Formula; Symmetry; System; Functional; Remark; Substitution energy [eV]
NbW3; P42/mmc; Mn substituting for Nb, 1 in 8; r2SCAN meta-GGA; -; 0.8
Hf10VSnSb4; C2; substitutional P on the Sb site, substitution level 1/8; BEEF-vdW; -; -0.7
Fe4TiSi3; P4/mmm; substitutional Sn on the Si site (site 1 of 3), substitution level 1/12; mBEEF; doubtful: it includes the strain energy of another functional's geometry; 2.9
NaGaTe2; I-42d; substitutional I on the Te site, substitution level 1/16; DFT-LDA; doubtful: it includes the strain energy of another functional's geometry; 0.0
wurtzite magnesium selenide; P6_3mc; substitutional Hf on the Mg site, substitution level 1/24; AM05; doubtful: it includes the strain energy of another functional's geometry; 3.2
Sc4IrCo2; R-3m; Al substituting for Co, 1 in 8; HSE06 hybrid DFT; -; -1.1
Zr2Pd4ZnAl; P-3m1; Co substituting for Pd (next to 4 Pd, 3 Zn and 4 Zr), 1 in 16; r2SCAN+rVV10; -; 1.2
Cd2Hg2SSe3; Pm; substitutional Te on the S site, substitution level 1/4; PET-OMAD-S (machine-learned potential); -; 0.4
Ba8Bi5Te; I-4; substitutional Sb on the Bi site (site 2 of 2), substitution level 1/10; GGA-PBEsol; -; -0.2
WNi9Sn2; P4/mmm; substitutional Cd on the Sn site, substitution level 1/8; HSE06 hybrid DFT; -; 0.7
A15 V3Co; -; substitutional Pb on the vanadium site, substitution level 1/24; MS1; doubtful: it includes the strain energy of another functional's geometry; 2.3
Zr3Pd2Zn7; C2/m; W substituting for Zr (15-fold site), 1 in 9; vdW-DF2; doubtful: it includes the strain energy of another functional's geometry; 1.3
SrHfO3; Cmcm; Mg substituting for Sr (4-fold site), 1 in 8; r2SCAN meta-GGA; -; 2.2
LiNbO3-type zinc metastannate; R3c; substitutional Bi on the Zn site, substitution level 1/8; SevenNet-0 (machine-learned potential); -; 1.8
Ga4NAs2Sb; I-42m; C substituting for N, 1 in 4; DFT-LDA; doubtful: it includes the strain energy of another functional's geometry; 2.4
Ca5Ir3O12; P-62m; Sn substituting for Ir, 1 in 6; r2SCAN meta-GGA; -; -2.4
manganese(II) carbonate; P2/c; substitutional B on the C site, substitution level 1/6; r2SCAN+rVV10; "not the ground state; doubtful: it includes the strain energy of another functional's geometry"; -2.4
GeSi7; Pmn2_1; substitutional Sn on the Ge site, substitution level 1/4; LAK; doubtful: it includes the strain energy of another functional's geometry; 0.7
Ti5Si2Bi; Fmmm; Al substituting for Si, 1 in 8; DFT-LDA; doubtful: it includes the strain energy of another functional's geometry; 1.6
GaAlS3; R32; substitutional Se on the S site (site 1 of 2), substitution level 1/24; vdW-DF3-opt1; doubtful: it includes the strain energy of another functional's geometry; 0.7
L10 NbIr; -; substitutional Sb on the Nb site, substitution level 1/16; r2SCAN meta-GGA; -; 1.0
Cu2HgSiSTe3; Cm; substitutional Bi on the Hg site, substitution level 1/4; r2SCAN meta-GGA; doubtful; 0.9
CdI2-type hafnium disulphide; -; substitutional Ir on the Hf site, substitution level 1/9; r2SCAN+rVV10; -; 5.4
PdCu2In; P4/mmm; substitutional Co on the Cu site, substitution level 1/16; GGA-PBEsol; -; 0.5